Compound & Space group & Theory & Result \\
\hline
LiGaAs$_2$O$_7$ & C2 & DFT (r2SCAN) & number of 4p electrons per arsenic atom in filled states 1.2; arsenic 4p band centre (filled states only, valence band top at zero) -4.73 eV; number of 2p electrons per oxygen atom in filled states 5.0; oxygen 2p band centre (filled states only, valence band top at zero) -2.28 eV \\
MoRh6Pt2 & C2/m & DFT (r2SCAN) & number of 4d electrons per molybdenum atom in filled states 5.0; Mo 4d-band center vs. E$_F$ (occupied states) -3.31 eV; number of 4d electrons per rhodium atom in filled states 8.2; Rh 4d-band center vs. E$_F$ (occupied states) -2.97 eV; number of 5d electrons per platinum atom in filled states 8.8; Pt 5d-band center vs. E$_F$ (occupied states) -4.07 eV \\
SrNiIn2 & Cmcm & DFT (r2SCAN) & number of 3d electrons per nickel atom in filled states 9.0; Ni 3d-band center vs. E$_F$ (occupied states) -1.48 eV; number of 5s electrons per indium atom in filled states 1.3; In 5s-band center vs. E$_F$ (occupied states) -5.53 eV; number of 5p electrons per indium atom in filled states 2.5; In 5p-band center vs. E$_F$ (occupied states) -2.18 eV \\
Hf$_2$NbN$_3$ & C2/m & DFT (r2SCAN) & number of 5d electrons per hafnium atom in filled states 2.3; Hf 5d-band center vs. E$_F$ (occupied states) -5.18 eV; number of 4d electrons per niobium atom in filled states 3.7; Nb 4d-band center vs. E$_F$ (occupied states) -3.71 eV; number of 2p electrons per nitrogen atom in filled states 4.1; N 2p-band center vs. E$_F$ (occupied states) -5.99 eV \\
Ba2PdAu3Sb4 & P-4m2 & r²SCAN+rVV10 & number of 5s electrons per antimony atom in filled states 1.8; Sb 5s-band center vs. E$_F$ (occupied states) -9.57 eV; number of 5p electrons per antimony atom in filled states 3.8; Sb 5p-band center vs. E$_F$ (occupied states) -3.33 eV \\
Pd$_3$Pt$_2$In & P2$_1$/m & DFT (r2SCAN) & number of 5p electrons per indium atom in filled states 2.0; In 5p-band center vs. E$_F$ (occupied states) -4.02 eV \\
A-site-ordered perovskite YCu$_3$Mn$_4$O$_{12}$ & - & r²SCAN+U & number of 2p electrons per oxygen atom in filled states 5.0; O 2p-band center vs. E$_F$ (occupied states) -4.33 eV \\
Na2SnSi2O7 & P-1 & DFT (r2SCAN) & number of 2p electrons per oxygen atom in filled states 5.2; oxygen 2p band centre (filled states only, valence band top at zero) -2.30 eV \\
PbSn$_3$Br$_8$ & R$\bar{3}$m & r²SCAN+rVV10 & number of 4p electrons per bromine atom in filled states 5.3; bromine 4p band centre (filled states only, valence band top at zero) -2.34 eV \\
ScRh$_4$Ge$_6$ & I$\bar{4}$2m & DFT (r2SCAN) & number of 4p electrons per germanium atom in filled states 2.6; Ge 4p-band center vs. E$_F$ (occupied states) -4.01 eV \\
LaSc2Ge4 & Immm & DFT (r2SCAN) & number of 5d electrons per lanthanum atom in filled states 2.1; La 5d-band center vs. E$_F$ (occupied states) -2.41 eV; number of 4f electrons per lanthanum atom in filled states 0.2; La 4f-band center vs. E$_F$ (occupied states) -1.48 eV; number of 3d electrons per scandium atom in filled states 1.9; Sc 3d-band center vs. E$_F$ (occupied states) -1.93 eV \\
InGa$_2$AlSe$_6$ & C2/c & r²SCAN+rVV10 & number of 5s electrons per indium atom in filled states 1.0; indium 5s band centre (filled states only, valence band top at zero) -6.26 eV; number of 5p electrons per indium atom in filled states 1.6; number of 4s electrons per gallium atom in filled states 1.0; gallium 4s band centre (filled states only, valence band top at zero) -7.58 eV; number of 4p electrons per gallium atom in filled states 1.7 \\
Cs$_3$CrF$_7$ & Pbam & r²SCAN+U & number of 5p electrons per cesium atom in filled states 6.0; cesium 5p band centre (filled states only, valence band top at zero) -5.62 eV; number of 3d electrons per chromium atom in filled states 3.7; chromium 3d band centre (filled states only, valence band top at zero) -3.45 eV; number of 2p electrons per fluorine atom in filled states 5.6; fluorine 2p band centre (filled states only, valence band top at zero) -2.77 eV \\
Sc$_2$Pt$_9$Ag & P4/mmm & DFT (r2SCAN) & number of 3d electrons per scandium atom in filled states 1.8; Sc 3d-band center vs. E$_F$ (occupied states) -3.15 eV; number of 5d electrons per platinum atom in filled states 9.0; Pt 5d-band center vs. E$_F$ (occupied states) -3.27 eV; number of 4d electrons per silver atom in filled states 9.8; Ag 4d-band center vs. E$_F$ (occupied states) -4.36 eV \\
LaP$_5$O$_{14}$ (lanthanum ultraphosphate) & P2$_1$/c & DFT (r2SCAN) & number of 5d electrons per lanthanum atom in filled states 1.0; lanthanum 5d band centre (filled states only, valence band top at zero) -3.52 eV; number of 4f electrons per lanthanum atom in filled states 0.2; lanthanum 4f band centre (filled states only, valence band top at zero) -2.27 eV; number of 3p electrons per phosphorus atom in filled states 1.1; phosphorus 3p band centre (filled states only, valence band top at zero) -5.87 eV \\
NaMoO$_2$(PO$_4$) & P2$_1$/c & DFT (r2SCAN) & number of 4d electrons per molybdenum atom in filled states 3.4; molybdenum 4d band centre (filled states only, valence band top at zero) -4.14 eV; number of 3p electrons per phosphorus atom in filled states 1.0; phosphorus 3p band centre (filled states only, valence band top at zero) -5.08 eV; number of 2p electrons per oxygen atom in filled states 4.9; oxygen 2p band centre (filled states only, valence band top at zero) -2.59 eV \\
AgCuIn$_2$Te$_2$Se$_2$ & C2 & r²SCAN+rVV10 & number of 5p electrons per indium atom in filled states 1.6; number of 5s electrons per tellurium atom in filled states 1.7; tellurium 5s band centre (filled states only, valence band top at zero) -11.45 eV; number of 5p electrons per tellurium atom in filled states 4.5; tellurium 5p band centre (filled states only, valence band top at zero) -2.90 eV; number of 4p electrons per selenium atom in filled states 4.7 \\
Sc$_2$MgPd$_4$Sn & R$\bar{3}$m & DFT (r2SCAN) & number of 3d electrons per scandium atom in filled states 1.8; Sc 3d-band center vs. E$_F$ (occupied states) -2.58 eV; number of 4d electrons per palladium atom in filled states 9.4; Pd 4d-band center vs. E$_F$ (occupied states) -3.47 eV; number of 5s electrons per tin atom in filled states 1.4; Sn 5s-band center vs. E$_F$ (occupied states) -8.05 eV \\
Li$_8$Pb$_2$Mn$_2$O$_{11}$ & P1 & r²SCAN+U & number of 6s electrons per lead atom in filled states 1.2; lead 6s band centre (filled states only, valence band top at zero) -7.04 eV; number of 6p electrons per lead atom in filled states 1.1; lead 6p band centre (filled states only, valence band top at zero) -3.68 eV; number of 3d electrons per manganese atom in filled states 4.8; manganese 3d band centre (filled states only, valence band top at zero) -4.12 eV \\
Sr$_4$CaYCu$_4$Co$_2$O$_{14}$ & C2/m & r²SCAN+U & number of 2p electrons per oxygen atom in filled states 5.2; O 2p-band center vs. E$_F$ (occupied states) -2.56 eV \\
ZrAuGaSn & Pmmm & DFT (r2SCAN) & number of 4p electrons per gallium atom in filled states 2.2; Ga 4p-band center vs. E$_F$ (occupied states) -3.71 eV; number of 5s electrons per tin atom in filled states 1.3; Sn 5s-band center vs. E$_F$ (occupied states) -8.03 eV; number of 5p electrons per tin atom in filled states 2.7; Sn 5p-band center vs. E$_F$ (occupied states) -4.00 eV \\
Pt14CuIn & Amm2 & DFT (r2SCAN) & number of 5p electrons per indium atom in filled states 2.2; In 5p-band center vs. E$_F$ (occupied states) -4.84 eV \\
MnAu2Zn & P4/mmm & DFT (r2SCAN) & number of 3d electrons per manganese atom in filled states 5.5; Mn 3d-band center vs. E$_F$ (occupied states) -3.40 eV; number of 5d electrons per gold atom in filled states 9.7; Au 5d-band center vs. E$_F$ (occupied states) -5.06 eV; number of 3d electrons per zinc atom in filled states 10; Zn 3d-band center vs. E$_F$ (occupied states) -7.69 eV \\
V6RuIr & Amm2 & DFT (r2SCAN) & number of 3d electrons per vanadium atom in filled states 3.9; V 3d-band center vs. E$_F$ (occupied states) -1.94 eV; number of 4d electrons per ruthenium atom in filled states 7.3; Ru 4d-band center vs. E$_F$ (occupied states) -3.40 eV; number of 5d electrons per iridium atom in filled states 7.8; Ir 5d-band center vs. E$_F$ (occupied states) -4.30 eV \\
Au$_7$Zn$_5$ & C2/m & DFT (r2SCAN) & number of 5d electrons per gold atom in filled states 9.8; Au 5d-band center vs. E$_F$ (occupied states) -4.92 eV; number of 3d electrons per zinc atom in filled states 10; Zn 3d-band center vs. E$_F$ (occupied states) -7.81 eV \\
Mn$_2$NiRh$_5$B$_2$ & P4/mbm & DFT (r2SCAN) & number of 3d electrons per manganese atom in filled states 5.4; Mn 3d-band center vs. E$_F$ (occupied states) -3.02 eV; number of 3d electrons per nickel atom in filled states 8.6; Ni 3d-band center vs. E$_F$ (occupied states) -2.11 eV; number of 4d electrons per rhodium atom in filled states 8.3; Rh 4d-band center vs. E$_F$ (occupied states) -2.98 eV \\
Cs$_2$Li$_2$B$_2$P$_4$O$_{15}$ & P$\bar{1}$ & DFT (r2SCAN) & number of 5p electrons per cesium atom in filled states 6.0; cesium 5p band centre (filled states only, valence band top at zero) -5.88 eV; number of 2p electrons per boron atom in filled states 1.1; boron 2p band centre (filled states only, valence band top at zero) -6.97 eV; number of 3p electrons per phosphorus atom in filled states 1.1; phosphorus 3p band centre (filled states only, valence band top at zero) -5.43 eV \\
SrMg2ZnSi & I4mm & DFT (r2SCAN) & number of 3d electrons per zinc atom in filled states 10; Zn 3d-band center vs. E$_F$ (occupied states) -7.30 eV; number of 3p electrons per silicon atom in filled states 4.4; Si 3p-band center vs. E$_F$ (occupied states) -1.98 eV \\
Eu$_2$Mg(BO$_3$)$_2$ & C2/m & DFT (r2SCAN) & number of 5d electrons per europium atom in filled states 0.8; europium 5d band centre (filled states only, valence band top at zero) -6.92 eV; number of 4f electrons per europium atom in filled states 7.0; europium 4f band centre (filled states only, valence band top at zero) -0.24 eV; number of 2p electrons per boron atom in filled states 1.0; boron 2p band centre (filled states only, valence band top at zero) -8.58 eV \\
ZrRh$_3$Si$_2$ & C2/m & DFT (r2SCAN) & number of 4d electrons per zirconium atom in filled states 2.9; Zr 4d-band center vs. E$_F$ (occupied states) -2.50 eV; number of 4d electrons per rhodium atom in filled states 8.4; Rh 4d-band center vs. E$_F$ (occupied states) -3.13 eV; number of 3p electrons per silicon atom in filled states 2.8; Si 3p-band center vs. E$_F$ (occupied states) -4.08 eV \\
Nb$_3$TeI$_4$Cl$_3$ & P3m1 & r²SCAN+rVV10 & number of 5p electrons per iodine atom in filled states 5.2; iodine 5p band centre (filled states only, valence band top at zero) -2.58 eV; number of 3p electrons per chlorine atom in filled states 5.2; chlorine 3p band centre (filled states only, valence band top at zero) -4.78 eV \\
SrPt4Sb6 & C2/c & DFT (r2SCAN) & number of 5d electrons per platinum atom in filled states 9.1; Pt 5d-band center vs. E$_F$ (occupied states) -3.58 eV; number of 5s electrons per antimony atom in filled states 1.7; Sb 5s-band center vs. E$_F$ (occupied states) -9.63 eV; number of 5p electrons per antimony atom in filled states 3.4; Sb 5p-band center vs. E$_F$ (occupied states) -3.47 eV \\